| Formula | Space group | Functional | Density of states within about 0.2 eV of the Fermi level [states/eV per atom] | Spin polarisation near the Fermi level [%] | Shear modulus (Hill average) [GPa] | Young's modulus (Hill average) [GPa] | Elastic constant C11 [GPa] | Elastic constant C12 [GPa] |
|---|---|---|---|---|---|---|---|---|
| Fe$_5$Ir | P4/mmm | DFT (PBEsol) | 1.063 | 12.38 | 103.8 | 266.6 | 284.4 | 131.5 |